compound & symmetry & case & functional & remark & result \\
\hline
ordered Hf0.8Ti0.2S0.8Se1.2 & P3m1, trigonal & neutral Se interstitial, 45-atom cell & HSE06+D3(BJ) & - & calculated largest E_g near the Fermi energy 0.587 eV; calculated occupied-unoccupied gap 0.587 eV \\
Co2FeMn & I-4m2, tetragonal & Ni on the Co site (site 2 of 2), 6.25% Ni & HSE06 & doubtful: the cell isn't fully relaxed & electronic density of states near the Fermi level (within about 0.4 eV) 0.269 states/eV per atom; spin polarisation in the vicinity of the Fermi level -10.94 %; net spin magnetic moment per cell 88.84 μB; highest spin magnetic moment among all atomic sites 4.118 μB \\
Fe3Sc2Si(10-10) & P63/mmc, hexagonal & 12.7 Å film & SevenNet-0 (machine-learned potential) & - & surface formation energy 1.7 J/m^2 \\
HfAuIn & I4/mmm & neutral In-on-Hf antisite, 30-atom cell & PBEsol & - & electronic density of states near the Fermi level (within about 0.4 eV) 0.388 states/eV per atom \\
SnPbSSe & Cm, monoclinic & Te on the Se site (next to 2 Pb and 3 Sn), 1 in 6 & rVV10 & - & ΔE_sub 0.5 eV \\
TbNaS2(11-20) & R-3m, rhombohedral & 4.0 Å film & HISS & - & calculated E_gap 4.3 eV \\
PdNbTa(100) & P4/nmm, tetragonal & 4.9 Å film & r2SCAN & - & mean nearest-neighbour distance 2.685 angstrom; slab thickness between the outermost nuclei 3.292 angstrom; separation of the closest pair of atoms 2.656 angstrom \\
TaFeSr2O6 & - & film with its surfaces parallel to the (010) planes, about 11 Å thick & HSE06 & not the ground state & ionization energy 6.3 eV \\
InSbS & C2/m, monoclinic & freestanding sheet, 1 layer & LDA & - & E_vac − E_CBM 3.8 eV \\
SnZrSe4 & C2/m, monoclinic & - & rev-vdW-DF2 & - & electronic density of states near the Fermi level (within about 0.2 eV) 0.302 states/eV per atom \\
Al4Ni3Pt(100) & I4/mmm, tetragonal & 8.2 Å film & PET-OMat-S (machine-learned potential) & - & surface formation energy 1.4 J/m^2 \\
AlMn4Ge & Pmc21, orthorhombic & - & PBEsol & - & electronic density of states near the Fermi level (within about 0.4 eV) 0.922 states/eV per atom; spin polarisation in the vicinity of the Fermi level 15.84 %; highest spin magnetic moment among all atomic sites 1.968 μB \\
Heusler AlCo2Ti & - & Nb on the Al site, 1 in 8 & PET-OMat-S (machine-learned potential) & - & ΔE_sub 2.1 eV \\
SnGe11 & C222 & neutral Ge vacancy (site 1 of 5), 24-atom cell & r2SCAN & - & mean outward NN displacement Δr around the defect -0.131 angstrom; maximum host-atom displacement Δr_max 0.236 angstrom \\
Sc3Y5 & P4mm, tetragonal & - & AM05 & - & electronic density of states near the Fermi level (within about 0.4 eV) 1.784 states/eV per atom \\
ThK4O4 & C2/m, monoclinic & - & PBEsol & without LO-TO splitting & maximum zone-center phonon frequency (no LO-TO splitting) 496 cm⁻¹ \\